Calculated properties

NbO2 (Pa-3) by TPSS -> density of states N(E) averaged over approximately EF ± 0.4 eV 0.819 states/eV per atom
paramontroseite VO2 (#62), under uniaxial strain of +2% in the [001] direction, other dimensions fixed by LDA -> density of states N(E) averaged over approximately EF ± 0.4 eV 0.612 states/eV per atom, electron spin polarization in an energy window around EF 67.10 %, largest local spin magnetic moment μ_spin 0.983 μ_B
Zr2FeIr (#123), magnetic ordering: 120° spiral by LDA -> density of states N(E) averaged over approximately EF ± 0.4 eV 0.787 states/eV per atom, largest local spin magnetic moment μ_spin 1.045 μ_B
L10 MnGa (P4/mmm), +3% uniaxial strain along [110] by LDA (remark: not the ground state) -> density of states N(E) averaged over approximately EF ± 0.4 eV 1.487 states/eV per atom, largest local spin magnetic moment μ_spin 1.858 μ_B
Co3Si (#221), NM calculation by r2SCAN -> density of states N(E) averaged over approximately EF ± 0.4 eV 1.406 states/eV per atom, energy relative to the ferromagnetically initialized state 102.2 meV per Co atom
ScCo2C (#180), pressure: 10 GPa by r2SCAN -> density of states N(E) averaged over approximately EF ± 0.4 eV 0.778 states/eV per atom
Nb2MoReSe8 (P3m1), -1% biaxial strain in the (0001) plane by rVV10 -> density of states N(E) averaged over approximately EF ± 0.4 eV 0.582 states/eV per atom, E_strained − E_unstrained 2.670 meV atom⁻¹, average in-plane normal stress (+ tensile, − compressive) -1.768 GPa
Ga6AlN3As4 (#160), lattice parameters set to Ga6AlN3P4 values by PBEsol -> density of states N(E) averaged over approximately EF ± 0.4 eV 0.097 states/eV per atom
W5Mo7 (#10), -2% (001) biaxial strain by r2SCAN (remark: doubtful) -> density of states N(E) averaged over approximately EF ± 0.4 eV 0.501 states/eV per atom
In5Zn (Pmma) by LDA -> density of states N(E) averaged over approximately EF ± 0.4 eV 0.425 states/eV per atom
Sc2BiSb (P3m1), P3m1 order with 12% unlike pairs by HSE06 -> density of states N(E) averaged over approximately EF ± 0.4 eV 0.148 states/eV per atom
Nb4Se3S5 (P3m1) by LDA -> density of states N(E) averaged over approximately EF ± 0.4 eV 0.554 states/eV per atom
W3GaC2 (#194) by r2SCAN -> density of states N(E) averaged over approximately EF ± 0.4 eV 0.581 states/eV per atom
YIn2Hf3C5N (#1) by r2SCAN -> density of states N(E) averaged over approximately EF ± 0.4 eV 0.385 states/eV per atom
Sc2GeSe (#59) by PBEsol -> density of states N(E) averaged over approximately EF ± 0.4 eV 0.271 states/eV per atom
TaPtSe4 (C2/c) by rev-vdW-DF2 (remark: doubtful: the cell's symmetry or starting geometry may have kept it from a lower structure) -> density of states N(E) averaged over approximately EF ± 0.4 eV 0.497 states/eV per atom, relative energy vs. the P-3m1 ordering with 0% heteroatomic pairs 84.55 meV atom⁻¹
Au2SnBi (#156), lattice parameters set to Cu2SnBi values by MGGAC -> density of states N(E) averaged over approximately EF ± 0.4 eV 0.324 states/eV per atom
Cu5In2 (#66), lattice parameters set to Ag5In2 values by HSE06 (remark: doubtful: a control may not isolate what it is meant to, or may not be quite as described) -> density of states N(E) averaged over approximately EF ± 0.4 eV 0.293 states/eV per atom
ScPtCo2 (P4/mmm), spins up-down-up-down by TM -> density of states N(E) averaged over approximately EF ± 0.4 eV 0.750 states/eV per atom, largest local spin magnetic moment μ_spin 1.371 μ_B, energy relative to the state initialized with parallel spins -9.916 meV per Co atom
Mn2Ga3 (#83), ferromagnetic configuration by PBEsol -> density of states N(E) averaged over approximately EF ± 0.4 eV 0.539 states/eV per atom, electron spin polarization in an energy window around EF -16.67 %, largest local spin magnetic moment μ_spin 2.425 μ_B
HfTaTeSSe2 (C2/m), -0.8% biaxial strain in the (010) plane by LDA -> density of states N(E) averaged over approximately EF ± 0.4 eV 0.412 states/eV per atom
CrCu5 (Cm) by PBEsol -> density of states N(E) averaged over approximately EF ± 0.4 eV 0.458 states/eV per atom, largest local spin magnetic moment μ_spin 2.719 μ_B
HfGa2-type TiAl2, +2% (001) biaxial strain by vdW-DF2 -> density of states N(E) averaged over approximately EF ± 0.4 eV 0.473 states/eV per atom
CrPd2 (#69) by PBEsol -> density of states N(E) averaged over approximately EF ± 0.4 eV 0.860 states/eV per atom, largest local spin magnetic moment μ_spin 2.424 μ_B, MAE per atom (> 0 for easy axis) 0.005 meV atom⁻¹, magnetocrystalline anisotropy energy density (positive for an easy axis) 0.063 MJ/m³, orbital moment of the most magnetic element -0.002 μ_B
SrCaPdNiAs4 (#1), ε_[100] = +1%, uniaxial by r2SCAN -> density of states N(E) averaged over approximately EF ± 0.4 eV 0.368 states/eV per atom, E_strained − E_unstrained 0.332 meV atom⁻¹, uniaxial stress (tension positive) 0.552 GPa
V2Pt2S6TeSe (P1) by rVV10 -> density of states N(E) averaged over approximately EF ± 0.4 eV 0.437 states/eV per atom, electron spin polarization in an energy window around EF 56.21 %, largest local spin magnetic moment μ_spin 1.080 μ_B
Co2Cu5Ni5 (C2/m) by HSE06 (remark: doubtful: the average over energy may be far from the value at the Fermi level itself, and can even change the other way) -> density of states N(E) averaged over approximately EF ± 0.4 eV 0.265 states/eV per atom
Sr2PtAuGa12 (#139), +1% (100) biaxial strain by PBEsol -> density of states N(E) averaged over approximately EF ± 0.4 eV 0.283 states/eV per atom, E_strained − E_unstrained 1.295 meV atom⁻¹, average in-plane normal stress (+ tensile, − compressive) 1.098 GPa
HfPd6Al (#38) by BLYP -> density of states N(E) averaged over approximately EF ± 0.4 eV 0.460 states/eV per atom
Fr8Pd4SbP3 (#44) by PBEsol -> density of states N(E) averaged over approximately EF ± 0.4 eV 0.531 states/eV per atom
Mn3Si4 (#139), NM calculation by r2SCAN -> density of states N(E) averaged over approximately EF ± 0.4 eV 0.623 states/eV per atom
NbMoSi2C4 (#156) by r2SCAN -> density of states N(E) averaged over approximately EF ± 0.4 eV 0.389 states/eV per atom